ZrSiS in P4/nmm, (110) plane strained biaxially by -1% by DFT-r2SCAN → lowest optical phonon at the zone centre (negative if imaginary) 133.0 cm⁻¹
SrAg$_6$As$_2$ in P4/mmm, pressurized to 6 GPa by DFT-r2SCAN → change in volume -6.452 %
C12H16Cl2AuN4O8 in P-1 by r2SCAN+D3(BJ) → volume 9.7 Å³/atom
C4H6N2Se3 in P21/c by PET-MAD-S 1.6+D3(BJ) (machine-learned potential) → formation energy 0.11 eV/atom
NbSnPtS$_6$ in P3m1 by DFT-HSE06 → density of states within about 0.2 eV of the Fermi level 0.184 states/eV per atom
AuAg$_4$In in Cmmm by PET-OMat-S (machine-learned potential) → volume 18.5 Å³/atom
WNi$_7$ in Fm-3m, +0.8% [111] uniaxial strain by DFT (LDA) → density of states within about 0.2 eV of the Fermi level 1.137 states/eV per atom
NaVF$_3$ in Imma by DFT-PBEsol → shear modulus (Hill average) 20.71 GPa, Young's modulus (Hill average) 57.12 GPa, largest spin moment on one atom 2.566 μB, Poisson's ratio (Hill average) 0.379, longitudinal speed of sound in a polycrystal 5.507 km/s, transverse speed of sound in a polycrystal 2.429 km/s
dolomite-type Cd$_{0.5}$Mg$_{0.5}$CO$_3$ in R-3 by DFT-HSE06 → theoretical band gap 5.71 eV
Mg2HgZnTe4 in Pm by MN12-SX → theoretical smallest direct gap 1.463 eV
MnNi$_3$Co$_3$Pt in P4mm by DFT-HSE06 (remark: doubtful: the cell isn't fully relaxed) → volume 12.6 Å³/atom
Si$_3$GeSn$_2$ in P3m1 by DFT-r2SCAN → volume 25.0 Å³/atom